Calculated properties

1. KPt4Zn2 (P4/mmm, No. 123): r²SCAN formation energy -0.29 eV/atom
2. TiSi2O6 (C2, No. 5): r2SCAN+U formation energy -3.12 eV/atom
3. RhPt2SnBi2 (P-3m1, No. 164): r2SCAN+rVV10 formation energy -0.33 eV/atom
4. disilicon dinitride oxide (Pbcn, No. 60): r²SCAN formation energy -1.83 eV/atom; vs experiment: Si2ON2 (sinoite, Cmc21): formation enthalpy -925 kJ/mol (298.15 K)
5. Na7Y2(P3O10)(P2O7)2 (P2/c, No. 13): r²SCAN formation energy -2.67 eV/atom
6. Zr5Pd5Cu2Au8 (P2/c, No. 13): r²SCAN formation energy -0.60 eV/atom
7. GdFeO3-type PrTiO3: r²SCAN formation energy -3.44 eV/atom
8. SrBeI4 (I41/amd): r2SCAN+rVV10 formation energy -1.24 eV/atom
9. Sr3Zn2Sc2As2O5 (I4/mmm, No. 139): r²SCAN formation energy -2.56 eV/atom
10. SrAgGa6 (P4/mmm, No. 123): r²SCAN formation energy -0.29 eV/atom
11. LiZn2O2(OH) (Cmc21, No. 36): r2SCAN+D4 formation energy -1.60 eV/atom
12. Sb8Te (P-3m1, No. 164): r2SCAN+D4 formation energy 0.03 eV/atom